crystal, case, functional, remark, result
protonolysis channel of the gas-phase IrF6 + (CH3)3CNH2 reaction leading to Ir((CH3)3CNH)F5 + HF, -, PW6B95-D3(BJ)//ωB97X-D3(BJ), the same calculation in ωB97M-V missed its lab check on transition metals' reaction enthalpies; spin-contaminated; strong spin-orbit coupling is left out, enthalpy change of the reaction at 298 K -133.8 kJ mol⁻¹
WCl6 + SiH(CH3)3 → WHCl5 + SiCl(CH3)3 (gas-phase ligand exchange), -, CCSD(T)//ωB97X-D3(BJ), not checked against measurements, enthalpy change of the reaction at 298 K -35.9 kJ mol⁻¹
gas-phase reaction Cd(OMe)2 → CdH(OMe) + HCHO, -, r²SCAN-D4//PBE0-D3(BJ), not checked against measurements, reaction enthalpy ΔHr at T = 298 K 74.0 kJ mol⁻¹
gas-phase silylation reaction NbBr5 + Si2H6 → Nb(SiH3)Br4 + SiH3Br, -, CCSD(T)//ωB97X-D3(BJ), not checked against measurements, enthalpy change of the reaction at 298 K 1.0 kJ mol⁻¹
the gas-phase reaction Si(CH3)3(OC(CH3)(CHC(CH3)(O))) → Hacac + Si(CH2)(CH3)2, Hacac: acetylacetone (enol), RPBE//PBE0-D3(BJ), not checked against measurements, reaction enthalpy ΔrH at T = 298 K 209.7 kJ mol⁻¹
gas-phase addition MoO2(acac)2 + H2 → MoH(O)(acac)2(OH), acac: acetylacetonate, PW6B95-D3(BJ)//ωB97X-D3(BJ), not checked against measurements, enthalpy change of the reaction at 298 K 83.1 kJ mol⁻¹
gas-phase silylation reaction MoOCl4 + Si2Cl6 → MoO(SiCl3)Cl3 + SiCl4, -, PW6B95-D3(BJ)//ωB97X-D3(BJ), not checked against measurements, enthalpy change of the reaction at 298 K -53.3 kJ mol⁻¹
MoO2Br2 + Al(C2H5)3 → MoO2(C2H5)Br + Al(C2H5)2Br (gas-phase ligand exchange), -, CCSD(T)//ωB97X-D3(BJ), not checked against measurements, enthalpy change of the reaction at 298 K -60.3 kJ mol⁻¹
gas-phase reaction cyclo[C(CHCH2)CHCHCHCHCH] → cyclo[C(CCH2)CHCHCHCHCH] + H, -, PBE0-D3(BJ), -, "reaction enthalpy ΔrH at T = 298 K 410.5 kJ mol⁻¹; ΔS_rxn (298 K, 1 bar) 118 J/(mol K)"
gas-phase reaction GeCl3(NHMe) → GeHCl3 + HN=CH2, -, PBE0-D3(BJ), not checked against measurements, reaction enthalpy ΔHr at T = 298 K 140.2 kJ mol⁻¹; ΔS_rxn at 298 K and 1 bar 149 J/(mol K)
gas-phase reaction RhCp(CO)2 → RhCp(CO) + CO, -, r²SCAN+rVV10//PBE0-D3(BJ), not checked against measurements; a ground state's spin is unsure, reaction enthalpy ΔrH at T = 298 K 254.6 kJ mol⁻¹
gas-phase reaction Mo(PhMe)2 → Mo(PhMe) + PhMe, -, PBE0-D3(BJ), not checked against measurements, "reaction enthalpy ΔrH at T = 298 K 350.2 kJ mol⁻¹; ΔS_rxn (298 K, 1 bar) 213 J/(mol K)"